DFT results

nitrided SiO2 film on the Si(001) substrate, Si atom (bonded to 1 N at 1.63 Å and 3 O at 1.64 to 1.67 Å; 1.6 Å from the defect's centre; 2.2 Å into the amorphous SiO2 from the interface) at an N dangling bond (backed by two Si) (charge -1; 1.8 Å into the amorphous SiO2 from the interface) in a stack by r2SCAN ΔSCF on HSE06 geometries (remark: atoms' shifts narrowly missed their lab check; one small model of the interface; the frozen core made Si's shifts 12% too large in test molecules; includes this model's interface dipole) => ΔE_B(Si 2p) referenced to the mean E_B inside the Si without the defect 1.84 eV
SiO2 on 3C-SiC(001), Si atom (bonded to 4 O at 1.61 to 1.64 Å; 4.0 Å into the amorphous SiO2 from the interface) in a stack by r2SCAN ΔSCF on HSE06 geometries (remark: atoms' shifts narrowly missed their lab check; one small model of the interface; the frozen core made Si's shifts 12% too large in test molecules; includes this model's interface dipole) => core-level Si 2p binding-energy shift (relative to the mean line inside the 3C-SiC) 2.81 eV
diamond cubic silicon, As(Si)–B(Si) center, charge 0, atom: Si with 3 Si at 2.36 to 2.37 Å and 1 As at 2.44 Å, 2.4 Å from the defect by PBEsol ΔSCF on r2SCAN geometries (remark: such values missed their lab check; one k-point can split like atoms by about 0.3 eV; the frozen core may make Si's shifts 10 to 20% too large) => Si 2p binding energy shift with respect to the pristine bulk 0.41 eV
HfO2/SiO2 bilayer on (110) silicon, Si atom (bonded to 3 O at 1.61 to 1.68 Å and 1 Si at 2.36 Å; 1.4 Å from the defect's centre; 1.3 Å into the amorphous SiO2 from the SiO2/HfO2 interface nearest the channel's upper face) at an O vacancy (charge 0; 1.6 Å into the amorphous SiO2 from the SiO2/HfO2 interface nearest the channel's upper face) in a stack by r2SCAN ΔSCF on HSE06 geometries (remark: atoms' shifts narrowly missed their lab check; one small model of the interface; the frozen core made Si's shifts 12% too large in test molecules) => Si 2p binding energy shift with respect to the same atom without the defect -0.63 eV